First-principles data

compound	space group	system	theory	remark	result
monoclinic (P21/c) Hf0.5Zr0.5O2 with Ga on 9.38% of the cation sites and P on 9.38% of the cation sites	-	stress-free, one quasi-random Hf13Zr13Ga3P3O64 cell	r2SCAN+rVV10	-	effective coordination of P atoms 4.0; average bond distance of P to its bonded neighbors 1.551 angstrom; effective coordination of O atoms 2.8; average bond distance of O to its bonded neighbors 1.992 angstrom
gas-phase reaction SnCl3I + HI → SnCl2I2 + HCl	-	-	PW6B95-D3(BJ)//ωB97X-D3(BJ)	the same calculation in ωB97M-V missed its lab check on activation energies	Δ‡H at 298 K (singlet PES, referenced to separated reactants) 64.7 kJ mol⁻¹
α-tin monoxide	P4/nmm	Na_Sn-H_i, charge 0, C1 symmetry, local vibrational mode: the 2nd highest of 3, a bend or wag of H across its bond to O	PBEsol at r2SCAN's lattice	-	harmonic wavenumber 886 cm^-1
amorphous In-Ga-Zn oxide (In:Ga:Zn = 5:1:3)	-	O atom (bonded to 2 In and 2 Zn; 2.98 Å from the defect) at an O vacancy holding one H (charge -1; as H on metal; the missing O was bonded to 3 In and 1 Zn; nearest metals In at 2.0 Å, In at 2.0 Å, Zn at 2.3 Å, In at 2.5 Å and In at 3.7 Å)	LAK on r2SCAN geometries	such values missed their lab check; a learned potential made the glass; it may ionize in a larger cell; metals trap two of the electrons, and in HSE06 such forms are almost never as stable as charge +1	¹⁷O C_Q 1.93 MHz
monoclinic ZrO2	P21/c	N on O's site next to Ti on Zr's site, charge -1, on the O site with 4 Zr at 2.15 to 2.27 Å, atom: Ti with 1 N at 1.94 Å and 6 O at 1.96 to 2.39 Å, part of the defect	PBEsol ΔSCF on r2SCAN geometries	such values missed their lab check, which had only other elements	Ti 2p binding energy minus that of titanium substituting for zirconium in charge state 0 -0.82 eV
stibnite antimony trisulfide	-	point defect O_i, with the pure elements as reservoirs	r2SCAN+rVV10 with HSE06 band edges	a lower state may be missing; not checked against measurements	energy of defect formation with the Fermi level at the gap centre -1.14 eV; favored charge state for the Fermi level at the gap center -2 e
ruthenium monosilicide	Pm-3m	under a constant hydrostatic pressure of 4 GPa, in tension along [100], other stresses relaxed, stress and strain counted from the hydrostatic state	r2SCAN	not checked against measurements; approximate; only a few wavevectors were tested	soft-phonon-limited theoretical strength (true stress) 29.5 GPa; tensile engineering strain at first instability 8.7 %
zinc-doped Hf0.5Zr0.5O2 in the polar Pca2_1 phase, Zn on 3.12% of cation sites with compensating V_O on 1.56% of O sites	-	(111) film at +2% biaxial strain, one quasi-random Zr16Hf15ZnO63 cell	r2SCAN	not checked against measurements	cell parameter a 5.317 angstrom; b lattice parameter 5.093 angstrom; unit-cell dimension along the c axis 5.118 angstrom
low-cristobalite SiO2(101) carrying 4.9 single (Q³) SiOH groups per 100 Å²	-	reaction O-Al(iBu)2* → O-AlH(iBu)* + Me2C=CH2 (β-hydride elimination; following O-H* + Al(iBu)3 → O-Al(iBu)2* + isobutane; the grafted Al is bonded to one O and one OH of the surface), 1.63 nm² cell	HSE06-D3(BJ)//r2SCAN+rVV10	not checked against measurements; a higher saddle may lie on the way; the path ends above the lowest product, and the step's own rise may be far lower	effective barrier with desorption included (largest climb from any state to a later one along the reaction path) 2.05 eV
CH3CH2I(ads) → CH3CHI(ads) + H(ads) on acetylacetonate-covered Rh(111) (1.9 ligands/nm²)	-	1.57 nm² cell, acac: acetylacetonate	rev-vdW-DF2	this method missed its lab check on clean surfaces' barriers; the clean surface's cell may differ in width; the clean surface's value is doubtful	change in apparent activation energy relative to the clean surface, both measured from the gas phase 0.59 eV
elementary step CH3NCH* + O* → CH3NC* + OH* on Ni(111)	-	-	optB88-vdW//rev-vdW-DF2	not checked against measurements	reaction energy for separately adsorbed reactants and products -0.01 eV
hydroxylated rutile SnO2(110), with 4.7 terminal OH and 4.7 bridging OH per nm²	-	C atom (in C4H10Ga; bonded to 2 H, C and Ga; one of 2 alike) of the adsorbed product of the step O-H* + GaEt3 → O-GaEt2* + C2H6, coverage 0.78 per nm²	HSE06 ΔSCF on r2SCAN+rVV10 geometries	its lab check passed, but had no case like this; the product may have lower forms	C 1s BE (vs. E_vac of the adsorbate-free surface, one-point calibration to experiment) 288.69 eV